rev-vdW-DF2 run on CH3CHCHC(CH3)O(ads) → CH3CCHC(CH3)O(ads) + H(ads) on Al-terminated RuAl(100) finished: d(C–H) at the transition state for the bond being cleaved = 1.83 angstrom, abs(ν_imag) at the TS, rigid slab = 689 cm⁻¹, net Bader charge of the adsorbate at the transition state = -1.76 e, zero-point energy correction to the forward activation energy = -0.16 eV
HSE06 on r2SCAN+rVV10 geometries run on rock salt AlN with Zn on 6.25% of the cation sites and compensating vacancies on 2.08% of the N sites, stress-free, one quasi-random Al45Zn3N47 cell (remark: the same calculation in r2SCAN+rVV10 missed its lab check) finished: energy relative to the wurtzite phase = 282.6 meV per formula unit
scalar-relativistic r2SCAN run on isolated neutral Cr–Cu atom pair, lowest-lying state found, unrestricted orbitals finished: net number of unpaired electrons at 0.6 Å = 5, net number of unpaired electrons at 0.7 Å = 3, net number of unpaired electrons at 0.8 Å = 3, net number of unpaired electrons at 0.9 Å = 3, net number of unpaired electrons at 1 Å = 3, net number of unpaired electrons at 1.1 Å = 3
TASK on r2SCAN geometries run on B-doped Si3Ge (P-4m2, 2.08% of Ge sites substituted, 2.5×10²⁰ cm⁻³), ordered alloy, periodically repeated neutral dopants, lattice constants fixed at the undoped r2SCAN values, no SOC (remark: the same calculation in HSE06 missed its lab check) finished: calculated ΔEg on doping (host-like band edges) = -0.002 eV
LAK on r2SCAN geometries run on a-In–Ga–Zn–O with cation ratio In:Ga:Zn = 2:2:1, O atom (bonded to 3 In; 2.38 Å from the defect) at interstitial H (charge -1; as a hydroxyl; nearest metals Ga at 2.3 Å, In at 2.5 Å, In at 2.7 Å, In at 2.9 Å and Zn at 3.2 Å) (remark: such values missed their lab check; a learned potential made the glass; metals trap two of the electrons, and in HSE06 such forms are almost never as stable as charge +1) finished: ¹⁷O QCC (C_Q) = 5.54 MHz
ωB97M-V//ωB97X-D3(BJ) run on gaseous SnH2(NH2)2, name: diamidodihydridotin (remark: not checked against measurements; the ion is at best metastable) finished: EA_adiab = -0.25 eV, E(neutral) − E(anion) at the anion's equilibrium geometry = 1.10 eV
r2SCAN+rVV10 run on wurtzite GaN with 16.7% La on the cation sublattice, (0001) film, -3% biaxial strain, Ga40La8N48 SQS cell, homogeneous polarization switching via the h-BN-like structure (remark: not checked against measurements) finished: ferroelectric switching barrier = 467.5 meV per formula unit, total energy change on polarization reversal with the dopant configuration frozen = 11.8 meV per formula unit, half the switched polarization along c = 133.6 μC/cm²
scalar-relativistic Hartree-Fock run on isolated neutral S–Ir atom pair, lowest state found, referenced to the free atoms (remark: not checked against measurements; lacks spin-orbit coupling, which matters here) finished: interaction energy ΔE_int at 1 Å = 128.3 eV, interaction energy ΔE_int at 1.1 Å = 79.27 eV, interaction energy ΔE_int at 1.2 Å = 49.22 eV, interaction energy ΔE_int at 1.3 Å = 30.18 eV, interaction energy ΔE_int at 1.4 Å = 18.00 eV, interaction energy ΔE_int at 1.5 Å = 10.31 eV
r2SCAN+rVV10//rev-vdW-DF2 run on the reaction Mo(PhEt)* + O* → Mo(cyclo[C(CHCH3)CHCHCHCHCH])* + OH* on Mo(111), PhEt: ethylbenzene (remark: the same calculation in rev-vdW-DF2 missed its lab check) finished: ETS − EIS, with the reactants adsorbed separately as the initial state = 1.03 eV
PBE0-D3(BJ)//ωB97X-D3(BJ) run on gaseous Ti(NH2)⁺, triplet, cation of: amidotitanium (remark: the singlet is spin-contaminated, so the true gap is probably about twice this) finished: S–T gap E_singlet − E_triplet (without ZPVE) = 0.44 eV
r2SCAN+rVV10 run on amorphous ZrF4, reaction Zr* + 4 F* + HCl(g) → Zr vacancy + ZrF3Cl(g) + HF(g) at a top Zr atom (originally bonded to 6 F), 1.39 nm² cell (remark: this method missed its lab check on which materials etch; one site of one small amorphous model) finished: overall reaction energy per removed atom = 3.17 eV
ωB97X-D3(BJ) run on gaseous AlH(NMe2)2⁺, doublet, cation of: bis(dimethylamido)hydridoaluminium finished: lowest spin population on any dimethylamino ligand from Hirshfeld analysis = 0.04, maximum Hirshfeld spin population on a single dimethylamido ligand = 0.93
PBE0-D3(BJ) run on the gas-phase reaction MoCpEt(CO)3 → MoCpEt(CO)2 + CO (remark: this method missed its lab check) finished: bond dissociation enthalpy (BDE) at 298 K = 111.1 kJ mol⁻¹, reaction entropy ΔSr (298 K, 1 bar) = 153 J/(mol K)
HSE06-D3(BJ)//r2SCAN+rVV10 run on step-and-terrace 4H-SiC(0001) surface, H-covered, with a step height of one bilayer, reaction H* + H* → H2(g) (recombinative desorption) at an atom of a step's edge and the lower terrace's nearest (C-H and Si-H), surface cell area 2.62 nm² (remark: not checked against measurements) finished: ΔE_rxn (separated products) = 3.91 eV, reaction energy, final state = products on the surface before desorption = 3.83 eV, product desorption energy = 0.08 eV
PBE0-D3(BJ)//ωB97X-D3(BJ) run on gaseous Mo(allyl)⁻, quintet, anion of: (allyl)molybdenum (remark: the triplet is spin-contaminated, so the true gap may differ much; a ground state's spin is unsure) finished: triplet–quintet electronic energy gap, E(triplet) − E(quintet) = 0.16 eV
HSE06 (partly with r2SCAN force constants) + T-matrix and Boltzmann transport run on zinc-blende InAs in F-43m, Ta on In's site, charge +2, no free-carrier scattering, 1e20 defects/cm³ (remark: the same calculation in r2SCAN missed its lab check on dopants that give free carriers; the defect's scattering is probably a little low; the change in the bonds probably reaches beyond the atoms calculated; from a small supercell, whose images affect the defect strongly) finished: mean inverse phonon lifetime at 0.5 THz from defect-induced force-constant changes alone = 0.13 ns⁻¹, mean inverse phonon lifetime at 1 THz from defect-induced force-constant changes alone = 5.3 ns⁻¹, mean inverse phonon lifetime at 1.5 THz from defect-induced force-constant changes alone = 44 ns⁻¹, mean inverse phonon lifetime at 2 THz from defect-induced force-constant changes alone = 73 ns⁻¹
scalar-relativistic LDA run on isolated neutral K–Sr atom pair, lowest-lying state found, classical elastic scattering, repulsive part of the interaction, vs. relative kinetic energy (remark: not checked against measurements) finished: momentum-transport cross section for collisions at 100 eV = 4.45 Å², momentum-transport cross section for collisions at 300 eV = 2.55 Å², momentum-transport cross section for collisions at 1000 eV = 1.23 Å², momentum-transport cross section for collisions at 3000 eV = 0.590 Å²
r2SCAN-D4//ωB97X-D3(BJ) run on gas-phase reaction Si(CH3)2(N(CH3)2)2 + Si(OH)2(OSiH3)2 → Si(CH3)2(N(CH3)2)(OSi(OH)(OSiH3)2) + HN(CH3)2, second reactant: a molecular model of a geminal silanol; surface modeled: silica (remark: not checked against measurements; part of the path wasn't followed, so the barrier may be higher) finished: activation enthalpy at 298 K relative to the separated reactants on the singlet surface = 20.4 kJ mol⁻¹
BEEF-vdW on rescaled rev-vdW-DF2 geometries run on one As dopant at a first-layer Rh lattice site of the Rh(110) slab (remark: the same calculation in rev-vdW-DF2 missed its lab check on pure metals) finished: As-on-Rh defect formation energy E_f (chemical potentials: gas-phase AsH3 − 3/2 H2 for As, elemental solid for Rh) = -2.72 eV, E_segr from a like site at 5.2 Å depth to this site (negative if exothermic) = -1.78 eV
r2SCAN run on a Si dangling bond (backed by three Si) near the interface of SiO2 on Si(001), 0.7 Å into the Si from interface 2, total charge +1, reaction: Si-H + H on an anion → bare Si + H2 (remark: one path at one site in one model; the same calculation in HSE06 missed its lab check) finished: reverse activation energy = 0.38 eV
PBEsol run on clean AlAs(110), band of the rock of CH3 bonded to C (the 2nd highest in wavenumber of 3 such; 2 modes per cell) at the reacting site after the step AsH2C(CH3)3(g) → AsHC(CH3)3* + H* (at two bonded surface atoms (bare Al and bare As)), 1.4 nm² cell (remark: the product may have lower forms) finished: intensity-weighted mean harmonic frequency = 997 cm⁻¹
rev-vdW-DF2 with HSE06 band edges run on tetragonal ordered Ge0.25Si0.75 in P-4m2, substitutional Bi impurity at the Ge site, atomically ordered alloy, each species in equilibrium with its pure elemental phase (remark: not checked against measurements) finished: midgap formation energy = 1.47 eV, favoured charge state with the Fermi energy at the middle of the band gap = 1 e
r2SCAN+rVV10 on r2SCAN geometries run on interstitial Li solute atom in hydrogen-containing amorphous silicon nitride (SiN:H, 20% H), defect charge +1, ensemble average over cells (remark: not checked against measurements; the glass is a bond-switching model) finished: barrier to diffuse 10 Å from its lowest-energy site = 1.14 eV
HSE06 on r2SCAN geometries run on low-density a-InGaZnO4 model with ρ = 5.53 g·cm⁻³, O atom (bonded to 1 In and 3 Zn; 3.88 Å from the defect) at an O vacancy holding one H (charge -1; as H on metal; the missing O was bonded to 1 Ga and 3 Zn; nearest metals Zn at 2.0 Å, Ga at 2.2 Å, Zn at 2.5 Å, Zn at 2.5 Å and Zn at 2.7 Å) (remark: such values missed their lab check; a learned potential made the glass; it may ionize in a larger cell; metals trap two of the electrons, and in HSE06 such forms are almost never as stable as charge +1) finished: ¹⁷O QCC (C_Q) = -2.91 MHz
ωB97X-D3(BJ) run on gaseous ZrCpH3, name: (cyclopentadienyl)trihydridozirconium finished: maximum bond angle θ(H-Zr-H) = 112 °
optB88-vdW//rev-vdW-DF2 run on SiH2I2(ads) → SiH2I(ads) + I(ads) on Si-terminated NiSi2(111) (remark: not checked against measurements) finished: ΔE of reaction with adsorbates at infinite separation = -1.07 eV
rev-vdW-DF2 run on reaction TiCpCl2* → TiCpCl* + Cl* on Si-terminated C49-TiSi2(021) (axes a < c < b) (remark: a much lower path may exist) finished: d(Ti–Cl) at the transition state for the bond being cleaved = 3.03 angstrom, abs(ν_imag) at the TS, rigid slab = 55 cm⁻¹, net Bader charge of the adsorbate at the transition state = -0.49 e, zero-point energy correction to the forward activation energy = -0.02 eV
DD-r2SCAN run on HfSiO4 in I41/amd, F on O's site next to interstitial H, in its lowest form at each charge (remark: the pair may not be bound; not checked against measurements) finished: defect relaxation volume in charge state +2 at EF = E_VBM = 3.4 Å³, relaxation volume (charge state +2, electron reservoir at the CBM) = 11.2 Å³, ∂E^f/∂ε_biax, (001) plane, tensile ε > 0, q = +2, EF = VBM = -58 meV/%, strain sensitivity of the defect formation energy under [100] uniaxial tensile stress, signed minimum over orientations (q = +2, Fermi level at VBM) = -28 meV/%, maximum strain derivative of the defect formation energy over orientations, uniaxial tension along [100], charge state +2, Fermi level at the VBM = -27 meV/%
PBE0-D3(BJ)//ωB97X-D3(BJ) run on unimolecular decomposition of GeF2I2(g) to GeF2I(g) and I(g) (remark: not checked against measurements) finished: bond dissociation energy D_0 = 2.53 eV
B2GP-PLYP-D3(BJ)//ωB97X-D3(BJ) run on electron-induced dipolar dissociation of gaseous Pd(OH)2 into Pd(OH)⁺ and OH⁻ (remark: not checked against measurements) finished: thermochemical onset at 0 K = 9.86 eV
RPBE//rev-vdW-DF2 run on Langmuir–Hinshelwood reaction between MoH2* and H* giving MoH* and H2* on Mo/N-terminated beta-Mo2N(001) finished: ETS − EIS, with the reactants adsorbed separately as the initial state = 0.97 eV
LDA run on perovskite-phase SrTiO3, (110) film clamped to the lattice of SrMoO3, space group Cc, pseudocubic axes a ≤ b, single domain at 0 K and fixed strain (remark: the same calculation in r2SCAN+rVV10 missed its lab check; seems to include a switch that may be irreversible; the cell is polar, so this may be a frozen ferroelectric's response; r2SCAN+rVV10 missed a lab check of how strain shifts anatase's soft mode; omits the quantum motion that keeps real SrTiO3 non-polar) finished: through-thickness polarization induced by a 1 MV/cm field (polarity with the stronger response) = 28.80 μC/cm², out-of-plane energy storage density at 1 MV/cm (softer polarity) = 7.30 J/cm³